Calculated properties

At the PBE0-D3(BJ)//ωB97X-D3(BJ) level, gaseous TiCp(NMe2) (name: (cyclopentadienyl)(dimethylamido)titanium) (remark: not checked against measurements) shows a first vertical ionization energy of 5.83 eV and a first adiabatic ionization energy (cation relaxes to a rearranged structure) of 5.57 eV. According to transition-state theory on optB88-vdW//r²SCAN+rVV10, the reaction O-H* + Ru(chd)(CO)3 → O-Ru(CO)3(chd·H)* (Ru(chd)(CO)3 = tricarbonyl(1,3-cyclohexadiene)ruthenium) on amorphous SiO2 with a methylated surface, used as a model of SiOCH, having 2.8 Si-CH3 and 1.4 OH per square nanometer (1.45 nm² supercell, gas pressure 10 Pa) (remark: r2SCAN+rVV10 missed its lab check on sticking probabilities; one patch of a glass that a learned potential made; the product can fall back, so it assumes a further step that takes 1 s; the slab may have a lower form) has a log10 of net reaction events per site per second at 150 °C, disregarding competing reactions of -9.1, a log10 of net reaction events per site per second at 250 °C, disregarding competing reactions of -10.3, a log10 of net reaction events per site per second at 350 °C, disregarding competing reactions of -11.2 and a log10 of net reaction events per site per second at 450 °C, disregarding competing reactions of -11.8.